B1 CrC (-1% (001) biaxial strain) was studied in PBEsol, where its volume equals 8.1 Å³ per atom.
Within r2SCAN, IrPtPdSi3 (space group P4mm) (at 20 GPa) is found to have a volume of 12.8 Å³ per atom.